Calculated properties

Within r²SCAN on PBEsol geometries, randomly distributed Sn_Ir substitutional defects in iridium [Fm3̄m] (N_defects/N_sites = 12.0/100) is found to have an electronic density of states at the Fermi energy, N(EF) of 0.83 states/(eV atom).
Within DFT-r2SCAN, a free-standing 0.71 nm thick (001) film of Os2Al3 [I4/mmm] (5 atomic layers, both faces Al-terminated and cut 1.26 Å above the next Os layer) is found to have an electronic density of states at the Fermi energy, N(EF) of 0.217 states/(eV atom).
Within PBEsol on rescaled r²SCAN geometries, a freestanding (111) thin film (t = 3.02 nm) of ScAl [Pm3̄m] (atomic layers: 31, termination: Al on both faces) is found to have an electronic density of states at the Fermi energy, N(EF) of 0.431 states/(eV atom).
A free-standing [111] NW (diameter 1.97 nm) of elemental tantalum [Im3̄m] (48-atom repeat unit) was studied in DFT-r2SCAN (remark: its moments are unsure; another spin state competes), where its electronic density of states at the Fermi energy, N(EF) equals 1.03 states/(eV atom).
Within LDA on PBEsol geometries, randomly distributed Mg_Al substitutional defects in scandium trialuminide [Pm3̄m] (c = 5.8/100 per lattice site, or 8% relative to Al sites only) is found to have an electronic density of states at the Fermi energy, N(EF) of 0.33 states/(eV atom).
Within DFT-PBEsol, randomly distributed Cl_N substitutional defects in tantalum(III) nitride [Fm3̄m] (c = 12.0/100 per lattice site, or 24% relative to N sites only) (remark: the perfect host distorts too; the lattice partly rebuilt itself on relaxing; a cell changed shape, which a film might not allow; not fully relaxed) is found to have an electronic density of states at the Fermi energy, N(EF) of 0.35 states/(eV atom).
Randomly distributed Sn_Al substitutional defects in ruthenium monoaluminide [Pm3̄m] (c = 11.8/100 per lattice site, or 24% relative to Al sites only) was studied in DFT-PBEsol, where its electronic density of states at the Fermi energy, N(EF) equals 0.79 states/(eV atom).
Within PBEsol on rescaled r²SCAN geometries, a freestanding (001) thin film (t = 1.79 nm) of platinum monosilicide [Pnma] (slab of 24 atomic layers cleaved to leave Si 0.66 Å above the underlying Pt plane on each face) is found to have an electronic density of states at the Fermi energy, N(EF) of 0.237 states/(eV atom).
Within r²SCAN on PBEsol geometries, randomly distributed F_N substitutional defects in tantalum heminitride [P3̄m1] (c = 3.0/100 per lattice site, or 9% relative to N sites only) (remark: many defects may have changed form on relaxing) is found to have an electronic density of states at the Fermi energy, N(EF) of 0.41 states/(eV atom).
A free-standing 2.98 nm thick (100) film of ZrN [Fm-3m] (13 atomic layers) was studied in RPBE on rescaled r²SCAN geometries, where its electronic density of states at the Fermi energy, N(EF) equals 0.335 states/(eV atom).
Within DFT-r2SCAN, a free-standing 2.95 nm thick (001) film of NbAs [I41md] (20 atomic layers, unlike faces with the top one Nb-terminated, with 8.3 H atoms/nm² adsorbed in an ordered layer on the top face) (remark: magnetic here, unlike the bulk, perhaps spuriously; its moments are unsure; functionals differ widely on its moments; not relaxed again in its lowest spin state; another spin state competes) is found to have a density of states at the Fermi energy per conductor atom of 0.189 states/(eV atom).
Within DFT-r2SCAN, a freestanding (112) thin film (t = 1.75 nm) of niobium monophosphide [I4₁md] (16 atomic planes, top and bottom surfaces differ, upper one terminated by Nb) (remark: magnetic here, unlike the bulk, perhaps spuriously; functionals differ widely on its moments) is found to have an electronic density of states at the Fermi energy, N(EF) of 0.376 states/(eV atom).
Within DFT-PBEsol, randomly distributed Ta_Al substitutional defects in nickel monoaluminide [Pm3̄m] (defect concentration 6% on the Al sublattice, 2.8 per 100 sites overall, FM starting configuration) is found to have an electronic density of states at the Fermi energy, N(EF) of 0.40 states/(eV atom).
Randomly distributed Hf_Si substitutional defects in nickel monosilicide [Pnma] (c = 3.1/100 per lattice site, or 6% relative to Si sites only) was studied in DFT-PBEsol (remark: many defects may have changed form on relaxing), where its electronic density of states at the Fermi energy, N(EF) equals 0.30 states/(eV atom).
A random distribution of interstitial fluorine in copper dialuminide [I4/mcm] (N_defects/N_sites = 6.2/100) was studied in r²SCAN on PBEsol geometries, where its electronic density of states at the Fermi energy, N(EF) equals 0.30 states/(eV atom).
Randomly distributed Cu_Ti substitutional defects in titanium(III) nitride [Fm3̄m] (c = 12.0/100 per lattice site, or 24% relative to Ti sites only) was studied in LDA on PBEsol geometries, where its electronic density of states at the Fermi energy, N(EF) equals 0.27 states/(eV atom).
A freestanding (111) thin film (t = 0.65 nm) of Al₂Sc [Fd3̄m] (slab of 5 atomic layers cleaved to leave Al 1.64 Å above the underlying Sc plane on each face) was studied in PBEsol on rescaled r²SCAN geometries, where its electronic density of states at the Fermi energy, N(EF) equals 0.590 states/(eV atom).
Randomly distributed Cl_W substitutional defects in wolfram [Im3̄m] (N_defects/N_sites = 12.0/100) was studied in LDA on PBEsol geometries (remark: the lattice partly rebuilt itself on relaxing), where its electronic density of states at the Fermi energy, N(EF) equals 0.51 states/(eV atom).
Within PBEsol on rescaled r²SCAN geometries, a free-standing [111] NW (diameter 0.74 nm) of Mo₃Al [Pm3̄n] (24-atom Al₆Mo₁₈ repeat unit) (remark: functionals differ widely on its moments) is found to have an electronic density of states at the Fermi energy, N(EF) of 0.737 states/(eV atom).
Randomly distributed W_Mo substitutional defects in molybdenum [Im3̄m] (N_defects/N_sites = 12.0/100) was studied in DFT-PBEsol, where its electronic density of states at the Fermi energy, N(EF) equals 0.55 states/(eV atom).
Randomly placed In atoms on Si sites in TiSi2 [Fddd] (2.9 per 100 lattice sites, or 4% of the Si sites) was studied in r²SCAN on PBEsol geometries, where its electronic density of states at the Fermi energy, N(EF) equals 0.37 states/(eV atom).
amorphous Co2Si (melt-quenched, begun with parallel moments) was studied in LDA on PBEsol geometries (remark: a learned potential made the glass), where its Fermi-level density of states equals 1.1 states/(eV atom) and its energy above the Pnma crystal equals 0.195 eV/atom.
Within DFT-r2SCAN, a free-standing 0.43 nm diameter [0001] nanowire of WC [P-6m2] (4 atoms per repeat, as W2C2) (remark: partly reconstructed from the ideal cut; a lower magnetic state may have been missed; magnetic here, unlike the bulk, perhaps spuriously; another spin state competes) is found to have an electronic density of states at the Fermi energy, N(EF) of 0.338 states/(eV atom).
A freestanding (100) thin film (t = 1.22 nm) of PtAl [P2₁3] (10 atomic planes, top and bottom both Al/Pt-terminated, each 0.92 Å from the next Al/Pt layer inward as cut, ordered overlayer of 4.2 Cl adatoms per nm² on the upper surface) was studied in PBEsol on rescaled r²SCAN geometries, where its density of states at the Fermi energy per conductor atom equals 0.232 states/(eV atom).
Within PBEsol on rescaled r²SCAN geometries, a free-standing [21̄1̄0] NW (diameter 1.91 nm) of molybdenum monophosphide [P6̄m2] (64-atom Mo₃₂P₃₂ repeat unit) is found to have an electronic density of states at the Fermi energy, N(EF) of 0.682 states/(eV atom).
Within LDA on PBEsol geometries, randomly placed Zn atoms on Rh sites in Rh [Fm-3m] (2.9 per 100 lattice sites) is found to have an electronic density of states at the Fermi energy, N(EF) of 1.2 states/(eV atom).
Within r²SCAN on PBEsol geometries, randomly distributed Os_Si substitutional defects in osmium monosilicide [Pm3̄m] (defect concentration 12% on the Si sublattice, 6.1 per 100 sites overall, FM starting configuration) (remark: this functional tends to overestimate metals' moments; relaxed without spin) is found to have an electronic density of states at the Fermi energy, N(EF) of 0.27 states/(eV atom).
A free-standing [100] NW (diameter 0.63 nm) of diplatinum silicide [I4/mmm] (8-atom Pt₅Si₃ repeat unit) was studied in DFT-r2SCAN (remark: partly reconstructed from the ideal cut), where its broadened density of states at the Fermi level (EF in the band gap) equals 0.173 states/(eV atom).
A freestanding (001) thin film (t = 1.75 nm) of titanium monosilicide [Pnma] (28 atomic layers, both surfaces Si/Ti-terminated and cleaved 1.13 Å above the next Si/Ti layer) was studied in DFT-r2SCAN, where its electronic density of states at the Fermi energy, N(EF) equals 0.429 states/(eV atom).
Within r²SCAN on PBEsol geometries, amorphous Ru24Mo36N40 (melt-quenched) (remark: a learned potential made the glass) is found to have a Fermi-level density of states of 0.52 states/(eV atom).
A freestanding (001) thin film (t = 5.38 nm) of zirconium trialuminide [I4/mmm] (D0₂₃ structure, symmetric Al-terminated slab of 37 layers, cut 2.14 Å above the next layer containing both Al and Zr) was studied in DFT-r2SCAN, where its electronic density of states at the Fermi energy, N(EF) equals 0.298 states/(eV atom).
Within DFT-PBEsol, a random distribution of interstitial fluorine in columbium [Im3̄m] (N_defects/N_sites = 6.0/100) is found to have an electronic density of states at the Fermi energy, N(EF) of 1.1 states/(eV atom).